{"formula": "ScTaO4", "sg": "I-4m2", "case": "-2.25% uniaxial strain along [001]", "xc": "SCAN", "computed band gap [eV]": 3.11}
{"formula": "1T-HfS2", "sg": "P-3m1", "case": "+3% shear strain between [1-100] and [11-20]", "experiment": "HfS2 (P-3m1): band gap 1.96 eV (n-type)", "xc": "rVV10", "computed band gap [eV]": 0.95}
{"formula": "ZnIr2Se4", "sg": "Fd-3m, #227", "xc": "HSE06 hybrid DFT", "computed band gap [eV]": 1.67}
{"formula": "Ti2CrMo3", "sg": "R-3m, #166", "xc": "HSEsol", "computed band gap [eV]": 0.00}
{"formula": "In2PbBr2I2", "sg": "C2/m, #12", "case": "(100) plane strained biaxially by +2.4%, remaining dimensions unchanged", "xc": "r2SCAN meta-GGA", "computed band gap [eV]": 1.91}
{"formula": "In3Ga4As7", "sg": "R3m", "xc": "HSE06 hybrid DFT", "computed band gap [eV]": 0.54}
{"formula": "Al2B5N6P", "sg": "R3m, #160", "xc": "HSE06 hybrid DFT", "remark": "doubtful", "computed band gap [eV]": 0.27}
{"formula": "SrCaAg2Zn2Si4", "sg": "C222, #21", "xc": "HSE06 hybrid DFT", "computed band gap [eV]": 0.00}